We ran r2SCAN on trigonal Rb3Li2AgF9 (rubidium lithium silver fluoride) in P-3m1 and found that its plasma frequency ωp is 0.56 eV, its Fermi velocity vF (rms) is 0.67 ×10⁵ m/s, its ρλ is 112 ×10⁻¹⁶ Ω m², its ħω_p,min is 0.26 eV, its maximum Drude plasma frequency is 0.67 eV and its ρλ along the most favorable axis is 82.2 ×10⁻¹⁶ Ω m².

When tetragonal BaMgRhSi (barium magnesium rhodium silicide) in P4/nmm is calculated with r2SCAN, the plasma frequency ωp is 3.75 eV, the Fermi velocity vF (rms) is 6.64 ×10⁵ m/s, the ρλ is 26.4 ×10⁻¹⁶ Ω m², the ħω_p,min is 1.27 eV, the maximum Drude plasma frequency is 4.51 eV and the ρλ along the most favorable axis is 18.8 ×10⁻¹⁶ Ω m².

We ran r2SCAN on rhombohedral MnFe3Co8Ga4 intermetallic in R-3m and found that its plasma frequency ωp is 4.44 eV, its Fermi velocity vF (rms) is 4.59 ×10⁵ m/s, its ρλ is 13.8 ×10⁻¹⁶ Ω m², its ħω_p,min is 3.59 eV, its maximum Drude plasma frequency is 4.81 eV and its ρλ along the most favorable axis is 12.0 ×10⁻¹⁶ Ω m².

We ran r2SCAN on rhombohedral Hf2Co17 intermetallic in R-3m and found that its plasma frequency ωp is 3.66 eV, its Fermi velocity vF (rms) is 3.07 ×10⁵ m/s, its ρλ is 14.9 ×10⁻¹⁶ Ω m², its ħω_p,min is 3.43 eV, its maximum Drude plasma frequency is 4.07 eV and its ρλ along the most favorable axis is 11.9 ×10⁻¹⁶ Ω m².

When tetragonal Ni4AuAl5 intermetallic in P4/mmm is calculated with r2SCAN, the plasma frequency ωp is 6.58 eV, the Fermi velocity vF (rms) is 7.97 ×10⁵ m/s, the ρλ is 9.31 ×10⁻¹⁶ Ω m², the ħω_p,min is 5.79 eV, the maximum Drude plasma frequency is 6.94 eV and the ρλ along the most favorable axis is 8.44 ×10⁻¹⁶ Ω m².

We ran r²SCAN+U on cubic Ho2Fe2O7 (holmium iron oxide) in Fd-3m and found that its plasma frequency ωp is 2.24 eV, its Fermi velocity vF (rms) is 3.73 ×10⁵ m/s, its ρλ is 38.5 ×10⁻¹⁶ Ω m² and its transport spin polarization is 100 %.

We ran r²SCAN+rVV10 on trigonal Gd2AsCl2 in P-3m1 and found that its plasma frequency ωp is 3.18 eV, its Fermi velocity vF (rms) is 5.78 ×10⁵ m/s, its ρλ is 28.4 ×10⁻¹⁶ Ω m², its ħω_p,min is 0.36 eV, its maximum Drude plasma frequency is 3.89 eV and its ρλ along the most favorable axis is 19.0 ×10⁻¹⁶ Ω m².

When tetragonal Ca2ScRh5Si2 (calcium scandium rhodium silicide) in P4/mbm is calculated with r2SCAN, the plasma frequency ωp is 3.61 eV, the Fermi velocity vF (rms) is 5.28 ×10⁵ m/s, the ρλ is 20.9 ×10⁻¹⁶ Ω m², the ħω_p,min is 2.81 eV, the maximum Drude plasma frequency is 4.82 eV and the ρλ along the most favorable axis is 11.6 ×10⁻¹⁶ Ω m².

We ran r²SCAN+rVV10 on monoclinic Tl5I5Br in C2/m and found that its plasma frequency ωp is 1.80 eV, its Fermi velocity vF (rms) is 3.78 ×10⁵ m/s, its ρλ is 59.2 ×10⁻¹⁶ Ω m², its ħω_p,min is 0.91 eV, its maximum Drude plasma frequency is 2.73 eV and its ρλ along the most favorable axis is 26.2 ×10⁻¹⁶ Ω m².

When monoclinic SrY5S6 (strontium yttrium sulfide) in C2/m is calculated with r2SCAN, the plasma frequency ωp is 4.82 eV, the Fermi velocity vF (rms) is 6.92 ×10⁵ m/s, the ρλ is 15.7 ×10⁻¹⁶ Ω m², the ħω_p,min is 4.42 eV, the maximum Drude plasma frequency is 5.24 eV and the ρλ along the most favorable axis is 13.6 ×10⁻¹⁶ Ω m².

When Mg2Rh12As7 in P-6 is calculated with r2SCAN, the plasma frequency ωp is 2.03 eV, the Fermi velocity vF (rms) is 2.14 ×10⁵ m/s, the ρλ is 29.7 ×10⁻¹⁶ Ω m², the ħω_p,min is 1.55 eV, the maximum Drude plasma frequency is 2.74 eV and the ρλ along the most favorable axis is 16.6 ×10⁻¹⁶ Ω m².

We ran r2SCAN on Y4Co3Ni in Pmm2 and found that its plasma frequency ωp is 1.20 eV, its Fermi velocity vF (rms) is 1.62 ×10⁵ m/s, its ρλ is 61.1 ×10⁻¹⁶ Ω m², its ħω_p,min is 1.08 eV, its maximum Drude plasma frequency is 1.35 eV and its ρλ along the most favorable axis is 52.0 ×10⁻¹⁶ Ω m².

When Y4AlSe3 in Cmmm is calculated with r²SCAN+rVV10, the plasma frequency ωp is 3.57 eV, the Fermi velocity vF (rms) is 5.80 ×10⁵ m/s, the ρλ is 24.0 ×10⁻¹⁶ Ω m², the ħω_p,min is 3.28 eV, the maximum Drude plasma frequency is 4.05 eV and the ρλ along the most favorable axis is 20.7 ×10⁻¹⁶ Ω m².

We ran r2SCAN on Dy2Ni12As7 in P-6 and found that its plasma frequency ωp is 1.95 eV, its Fermi velocity vF (rms) is 1.95 ×10⁵ m/s, its ρλ is 28.0 ×10⁻¹⁶ Ω m², its ħω_p,min is 1.31 eV, its maximum Drude plasma frequency is 2.84 eV and its ρλ along the most favorable axis is 14.7 ×10⁻¹⁶ Ω m².

We ran r²SCAN+rVV10 on tetragonal Ba2SrGaO (barium strontium gallium oxide) in P4/mmm and found that its plasma frequency ωp is 1.91 eV, its Fermi velocity vF (rms) is 3.56 ×10⁵ m/s, its ρλ is 49.7 ×10⁻¹⁶ Ω m², its ħω_p,min is 1.80 eV, its maximum Drude plasma frequency is 2.12 eV and its ρλ along the most favorable axis is 40.3 ×10⁻¹⁶ Ω m².

We ran r²SCAN+U on Cr3Ta8O24 in Pmm2 and found that its plasma frequency ωp is 1.42 eV, its Fermi velocity vF (rms) is 4.74 ×10⁵ m/s, its ρλ is 115 ×10⁻¹⁶ Ω m², its ħω_p,min is 0.51 eV, its maximum Drude plasma frequency is 1.71 eV and its ρλ along the most favorable axis is 80.0 ×10⁻¹⁶ Ω m².